Calculated properties

Na4Zr2Ge3O12 (space group R-3c) was studied in DFT-HSE06, where its magnetic moment per atom equals 0.0 μB per atom.
BaCrHfO6 (space group Pc) was studied in DFT-r2SCAN, where its E_f equals -2.9 eV per atom.
Within DFT-r2SCAN, Na4CdOF4 (space group P4/mmm, #123) is found to have a density of 4.01 g cm⁻³, an energy relative to competing phases of 32 meV/atom and a cohesive energy (E_coh) of 3.76 eV per atom.
Within DFT-r2SCAN, the (211) surface of YBe4Al (space group F-43m) (remark: perhaps lowered by a distortion) is found to have a γ_surf of 0.9 J m⁻².
Within r2SCAN+rVV10, SrGa2Sb2 (space group P63/mmc) is found to have an elastic shear modulus of 31 GPa and a Young's modulus (Y) of 78 GPa.
LiSc2TaN4 (space group Pbca) was studied in DFT-r2SCAN, where its density equals 6.23 g cm⁻³ and its cohesive energy (E_coh) equals 6.29 eV per atom.
GeTe (space group R-3m, #166) was studied in r2SCAN+rVV10, where its Fermi-level density of states equals 0.055 per eV per atom.
SrTaSO7 (space group P-1) was studied in DFT-r2SCAN, where its volume equals 14 Å3/atom.
Within DFT-r2SCAN, the (10-10) surface of ZrNb3Fe8 (space group P3m1) is found to have a γ_surf of 2.5 J m⁻².
Within DFT-HSE06, SrCaSn (space group Pnma, #62) is found to have a calculated smallest direct gap of 0.67 eV.
Within PET-OMat, harmonic, on a structure that the potential relaxed and DFT didn't, Au2RuMoO6 (space group P3, #143) is found to have a minimum optical mode frequency at Γ from a machine-learning force field (MLFF, imaginary modes negative) of 17 cm⁻¹, a highest Γ-point phonon frequency without LO-TO splitting (machine-learning potential) of 931 cm⁻¹, a MLIP-predicted frequency of the softest cell-doubling mode (negative for an unstable mode) of 7 cm⁻¹, an imaginary soft-mode frequency from an ML potential (most negative value, 0 if none) of 0 cm⁻¹, a highest phonon frequency from a machine-learned interatomic potential of 944 cm⁻¹ and a MLIP-predicted mean phonon wavenumber of 321 cm⁻¹.
YAl4N5 (space group P2_1, #4) was studied in DFT-r2SCAN, where its density equals 3.87 g cm⁻³, its energy relative to competing phases equals 55 meV/atom and its cohesive energy (E_coh) equals 5.89 eV per atom.
Y4MnN5 (space group C2/m, #12) was studied in DFT-r2SCAN, where its E_f equals -1.7 eV per atom.
Within r2SCAN+rVV10, SnGe2O5 (space group P-3, #147) is found to have a density of 5.67 g cm⁻³ and an energy relative to competing phases of 37 meV/atom.
Ag2InAlO4 (space group Pnnm, #58) was studied in DFT-r2SCAN, where its magnetic moment per atom equals 0.0 μB per atom.
Within DFT-r2SCAN, ScZrTa4C4 (space group R-3m, #166) is found to have a magnetic moment per atom of 0.0 μB per atom.